crystal & space group & system & method & remark & surface energy [J/m²] \\
\hline
Al₆Ni(101̄1) surface & R3̄ & 13.8 Å film & LDA & doubtful: it includes the strain energy of another functional's geometry & 1.17 \\
InSnI3 & R-3 & (0001) surface, 7.8 Å film & r2SCAN & - & 0.08 \\
Cu₃Ag₄(110) surface & C2/m & 10.9 Å film & MACE-MPA-0 (machine-learned potential) & - & 1.00 \\
SnCu₂Pd₂(001) surface & C2/m & 13.6 Å film & PBEsol & - & 1.71 \\
MnFe2Ni & P-6m2 & (11-20) surface, 4.9 Å film & PET-OMat-S (machine-learned potential) & - & 2.53 \\
FeYF₆(100) surface & C2/m & 10.5 Å film & LDA & doubtful: it includes the strain energy of another functional's geometry & 1.06 \\
In₃PdIr₂Mg₃(101̄0) surface & P6̄2m & 6.6 Å film & PET-OMat-S (machine-learned potential) & - & 1.13 \\
Fe2Pd8Sb & C2/m & (100) surface, 20.0 Å film & PBEsol & - & 2.07 \\
InRh₂Fe(110) surface & Fm3̄m & 8.7 Å film & r2SCAN & - & 1.63 \\
TaZr₃Si₂(110) surface & Fmm2 & 11.3 Å film & rMS-RPBEl & doubtful: it includes the strain energy of another functional's geometry & 2.22 \\
Zn₂AgAu₂Ca(112̄0) surface & P3̄m1 & 8.9 Å film & r²SCAN+SOC & doubtful: it includes the strain energy of another functional's geometry & 1.03 \\
PdHf₂Ge₂(100) surface & P4/mbm & 13.1 Å film & r2SCAN & - & 1.88 \\
Cr2Co & I4/mmm & (001) surface, 11.1 Å film & MEAM (force field) & - & 2.10 \\
CuPtSc(100) surface & I4mm & 8.4 Å film & BEEF-vdW & doubtful: it includes the strain energy of another functional's geometry & 1.66 \\
ZrNi5B2 & Immm & (100) surface, 8.4 Å film & PET-OMat-S (machine-learned potential) & - & 2.33 \\
SnTi₂(101̄0) surface & P6₃/mmc & 12.2 Å film & r2SCAN & - & 1.79 \\
ScYRb₂S₄(112̄0) surface & P3̄m1 & 5.9 Å film & PET-OMat-S (machine-learned potential) & - & 0.55 \\
SrHSBr(112̄0) surface & P6₃mc & 11.7 Å film & rev-vdW-DF2 & doubtful: it includes the strain energy of another functional's geometry & 0.39 \\
Bi₂In₃Ba(110) surface & C2/m & 10.6 Å film & PET-OMat-S (machine-learned potential) & - & 0.25 \\
SrAg2GaGe & I4mm & (100) surface, 9.0 Å film & HSE06 & doubtful: it includes the strain energy of another functional's geometry & 0.84 \\
Y₄SrSe₅(100) surface & C2/m & 11.8 Å film & HSE06 & doubtful: it includes the strain energy of another functional's geometry & 0.87 \\
Ta₃Zr₂Ge₄(010) surface & P2₁/c & 13.9 Å film & HSEsol & doubtful: it includes the strain energy of another functional's geometry & 2.47 \\
Ir₂TiCaGe(100) surface & I4̄m2 & 8.1 Å film & r²SCAN+D3(BJ)+SOC & - & 1.80 \\
In₂PSb(110) surface & I4̄2d & 8.8 Å film & PET-OMat-S (machine-learned potential) & - & 0.43 \\